First-principles data

Au$_{2}$CuAl$_{3}$ (space group P$\bar{3}$m1) / MACE-MPA-0 (machine-learned potential) / volume: 15.7 Å³ per atom